Simulation summary

Calculations on Rb₂WCl₆ (space group C2/m, no. 12) with r2SCAN+U+rVV10 yield a first-neighbor distance r(W–Cl) of 2.39 Å and a first-neighbor distance r(Rb–Cl) of 3.49 Å. With r²SCAN, we obtain for CaCoGa₅ (space group P4/mmm, no. 123) a shear elastic modulus of 54.4 GPa, a Young's modulus (Y) of 132 GPa, a lateral contraction ratio ν of 0.22, a mass density of 6.22 g/cm³, a bulk modulus of elasticity of 77.6 GPa and a universal elastic anisotropy index of 0.08.